Computed values

## MgTeO4 (P2/c, no. 13)
r²SCAN results
static permittivity behind the polarons: 9.7
mean energy of the longitudinal polar phonons: 75 meV

## Ba2H3I (P-3m1, no. 164)
r²SCAN results
static permittivity behind the polarons: 10.7
mean energy of the longitudinal polar phonons: 68 meV